{"compound": "the reaction Hf(HN(CH3)2)(NH2)(Cp)* → Hf(NH2)(Cp)* + HN(CH3)2* on Hf/N-terminated HfN(100)", "method": "rev-vdW-DF2", "length of the breaking Hf-N bond in the transition state [Å]": 3.12, "magnitude of the TS imaginary frequency with the slab atoms held fixed [cm-1]": 47, "q_ads(TS), net Bader charge [e]": -0.09, "change in forward activation energy on including zero-point energy [eV]": -0.03}
{"compound": "HfSiO4", "space_group": "I41/amd", "system": "Sb on Hf's site, net spin 0 μB at charge +1 and 1 μB at charge 0", "method": "HSE06", "remark": "one charge is never the lowest (negative U)", "offset ΔQ of the potential energy curve minima for charge states +1 and 0 [amu^½ Å]": 1.78, "maximum displacement of any atom between the q = +1 and q = 0 geometries [Å]": 0.11}
{"compound": "Ni₂Al₃", "space_group": "P3̄m1", "system": "Au_{Al} defect, most stable of the symmetry-inequivalent sites, chemical-potential limits from the pure elements or the onset of spontaneous vacancies, other compounds neglected", "method": "optB86b-vdW on r2SCAN geometries", "remark": "not checked against measurements", "heat of solution of bulk gold at the Ni-rich limit [eV]": -0.01, "heat of solution of bulk gold at the Al-rich limit [eV]": 1.02}
{"compound": "OsSi", "space_group": "Pm3̄m", "system": "unsupported (110) film with a thickness of 1.25 nm, made, 6-layer slab", "method": "PBEsol on rescaled r2SCAN geometries", "Fermi-level DOS per atom [states/(eV atom)]": 0.391}
{"compound": "a single Zr adatom on monolayer 1T-HfS2", "method": "transition-state theory on rev-vdW-DF2 with r2SCAN+rVV10's prefactor", "remark": "the same calculation in r2SCAN+rVV10 missed its lab check on barriers", "Γ_hop per path in the easiest direction at 25 °C [s⁻¹]": 0.00014, "Γ_hop per path in the easiest direction at 100 °C [s⁻¹]": 0.29, "Γ_hop per path in the easiest direction at 250 °C [s⁻¹]": 1700, "Γ_hop per path in the easiest direction at 400 °C [s⁻¹]": 210000}
{"compound": "monoclinic HfO₂", "system": "Sr_{Hf}–Liᵢ pair, overall spin moment 1 μB when the defect charge is 0, 0 μB when it is -1, metastable arrangement when it is -1", "method": "DD-r2SCAN", "remark": "one charge is never the lowest (negative U); such values missed their lab check", "vertical optical emission energy, conduction band to defect, charge 0 before capture [eV]": 3.45}
{"compound": "a single Au adatom on graphene under 1.5% of biaxial tension", "method": "transition-state theory on r2SCAN+rVV10", "remark": "this method missed its lab check on barriers; only a scale, as the barrier is under 3 kT", "Γ_hop per path in the easiest direction at 25 °C [s⁻¹]": 1.9e+11, "Γ_hop per path in the easiest direction at 100 °C [s⁻¹]": 2.4e+11, "Γ_hop per path in the easiest direction at 250 °C [s⁻¹]": 3.1e+11, "Γ_hop per path in the easiest direction at 400 °C [s⁻¹]": 3.6e+11}
{"compound": "amorphous indium-gallium oxide (2:1 In:Ga)", "system": "Ga atom (neighbours O at 1.82, 1.82, 1.89 and 1.89 Å; nearest metal In at 3.14 Å; 2.32 Å from the defect) at interstitial H (charge +1; as a hydroxyl; nearest metals Ga at 2.3 Å, In at 2.4 Å, Ga at 2.6 Å, In at 3.0 Å and In at 3.4 Å)", "method": "HSE06 on r2SCAN geometries", "remark": "such values missed their lab check; a learned potential made the glass", "⁷¹Ga C_Q [MHz]": -21.3, "η (EFG)": 0.20}
{"compound": "reaction Ru(cyclo[CH2CHCHCHCHCH])* → Ru* + cyclo[CH2CHCHCHCHCH]* on Ru(0001) precovered with 3.9 CO per nm²", "system": "surface cell area 1.02 nm²", "method": "rev-vdW-DF2", "remark": "this method missed its lab check on clean surfaces' barriers; the clean surface's value is doubtful; DFT didn't follow the whole path; it binds differently on the clean surface", "ΔEa,app (covered − clean), with gas-phase reference states [eV]": 0.02}
{"compound": "water attack on the SiN_x model cluster SiF₃-NHSi(OH)₃ in the aqueous phase with rupture of the Si–N bond", "system": "microsolvated by 3 additional waters, in pure water, associative channel", "method": "ωB97M-V/C-PCM//B3LYP-D4", "remark": "this method missed its lab check; ωB97M-V's Si-N barriers are far below those from measured etch rates", "Gibbs free energy of activation ΔG‡ at 25 °C for the greatest climb from the reactants or any previously reached minimum [kJ/mol]": 25.9, "log10 of the per-bond transition state theory rate in s⁻¹ at 25 °C in pure H2O": 8.3}
{"compound": "the reaction CH3CHCH2* → CH3CHCH* + H* on Al-terminated D023-ZrAl3(110)", "method": "rev-vdW-DF2", "remark": "not checked against measurements", "reaction energy E_rxn, non-interacting separate adsorbates [eV]": 0.10}
{"compound": "pristine am-Al₂O₃ surface", "system": "surface Al atom (bonded to 3 O, and to C and Zn of the adsorbate; level with the adsorbate-free surface's top heavy atom) beside intact adsorbed ZnEt2, adsorbed at a surface density of 0.90 × 10¹⁴ per cm²", "method": "r2SCAN ΔSCF on r2SCAN+rVV10 geometries", "remark": "its lab check passed, but had no case like this; one small patch, and a learned potential made the glass; at best metastable, as a reacted form is lower; a bond of the surface opens", "Al 2p3/2 binding energy shift relative to the substrate peak [eV]": -1.25, "Al 2p3/2 BE shift from the substrate line (initial-state part only) [eV]": -1.36, "final-state (screening) contribution to the Al 2p3/2 binding energy shift from the substrate line [eV]": 0.11}
{"compound": "MgO", "system": "N_{O}–N_{O} pair, charge-state-specific ground-state geometry", "method": "HSE06", "remark": "the supercell may bias an open shell's anisotropy; not checked against measurements", "formation energy change ΔE_form at the VBM for defect charge -1 and a -1.5% hydrostatic change in cell volume [meV]": 112, "formation energy change ΔE_form at the VBM for defect charge -1 and a +1.5% hydrostatic change in cell volume [meV]": -110, "ΔEf at -2% biaxial strain in the (001) plane, lowest-energy defect orientation, q = -1, EF = E_VBM [meV]": 116, "ΔEf at +2% biaxial strain in the (001) plane, lowest-energy defect orientation, q = -1, EF = E_VBM [meV]": -238, "formation enthalpy change of the defect in charge state -1 with uniaxial loading along [110] to -1% strain, preferred orientation, Fermi energy at the valence-band edge [meV]": -39, "formation enthalpy change of the defect in charge state -1 with uniaxial loading along [110] to +1% strain, preferred orientation, Fermi energy at the valence-band edge [meV]": -129}
{"compound": "pristine In₀.₅Ga₀.₅As(110)", "system": "recoil ejection of As from the surface, kick along the outward normal to As, 2 As-Ga and 1 As-In bonds to the surface, 0.18 Å below the highest atom, 1.46 nm² cell at 0 K, one trajectory at 7.593 eV recoil", "method": "r2SCAN molecular dynamics", "local moment μ_As (within atomic spheres, t = 13.38 fs) [μB]": 0.00, "local moment μ_As (within atomic spheres, t = 24.6 fs) [μB]": 0.00, "local moment μ_As (within atomic spheres, t = 40.1 fs) [μB]": 0.31, "local moment μ_As (within atomic spheres, t = 58.76 fs) [μB]": 0.46, "local moment μ_As (within atomic spheres, t = 80.89 fs) [μB]": 0.99, "local moment μ_As (within atomic spheres, t = 106.05 fs) [μB]": 1.09}
{"compound": "diamond-cubic Ge", "space_group": "Fd-3m", "system": "N on Ge's site next to a vacancy of Ge, in its lowest form at each charge", "method": "r2SCAN", "remark": "the spin is unsure", "trap level Et − Ev (0/-) [eV]": 0.03, "linear pressure coefficient of ε(0/-1) − E_VBM [meV/GPa]": 0, "∂(E_CBM − ε(0/-1))/∂P [meV/GPa]": 47}
{"compound": "a-Al₂O₃/(2̄01) β-Ga₂O₃ heterostructure", "system": "Ga atom (bonded to 5 O at 1.86 to 2.02 Å; 2.4 Å from the defect's centre; at the interface) at an O vacancy (charge +2; 0.8 Å into the β-Ga2O3 from the interface) in a stack", "method": "HSE06", "remark": "one small model of the interface; the glass has partly ordered; includes a wider rearrangement of the stack", "IAO partial charge on Ga in the ground state [e]": 1.16}